Calculated properties

Pr5Ta2O12 (space group C2/m) was studied in HSE06 (remark: 4f levels left out), where its calculated band gap equals 1.66 eV.

Within HSE06, In4SnS4 (space group Pa-3) is found to have a calculated band gap of 2.19 eV.

SrV10O15 (space group Cmce, #64) was studied in HSE06, where its calculated band gap equals 1.81 eV.

Ni2Pt7 (space group P-31m) was studied in HSE06, where its calculated band gap equals 0.00 eV.

BaGd2CoO5 (space group Immm, #71) was studied in HSE06, where its calculated band gap equals 3.15 eV.

C12H8Eu2N4O14 (space group C2/c, #15) was studied in HSE06, where its calculated band gap equals 2.61 eV.

Hg2ReO5(OH) (space group Cm) was studied in HSE06, where its calculated band gap equals 3.83 eV.

Within HSE06, Cu2ZnSnSe3S (space group Cm) is found to have a calculated band gap of 0.72 eV. Experiment gives Cu2ZnSn(S0.25Se0.75)4 (alloy, kesterite, I-4) an optical gap of 1.1 eV (film, solar cell absorber, S/(S+Se) ratio by EDS, external quantum efficiency).

Y7PtS5 (space group Cmcm, #63) was studied in HSE06, where its calculated band gap equals 0.00 eV.

Within HSE06, CrPa2O7 (space group R-3m) is found to have a calculated band gap of 0.00 eV.

Within HSE06, La10Bi8O27 (space group P1, #1) is found to have a calculated band gap of 2.22 eV.

AuGeSi (space group Pmm2) was studied in HSE06, where its calculated band gap equals 0.00 eV.